Crystal  Symmetry  System  Theory  ⁶⁹Ga nuclear quadrupole coupling eQV_zz/h [MHz]  Local spin population from Voronoi analysis [electrons]
wurtzite GaN  P63mc  vacancy of Ga next to a vacancy of N, charge -1, spin 1/2, about C1 symmetry, nucleus: Ga with 4 N at 1.95 Å, 3.49 Å from the atom with the most spin  r2SCAN on HSE06 geometries  1.77  -0.002